DFT results

Crystal  Space group  System  Theory  Magnetic moment per atom [μB per atom]
hexagonal TiReSe4  P-6m2  -  PBE+D3(BJ)  0.1
hexagonal CoSn  P63/mmc  -  GGA-PBEsol  0.4
Li2Fe3TaO8  C2/m  -  r²SCAN  0.4
NiClI  R3m  at 2 GPa  DFT-LDA  0.5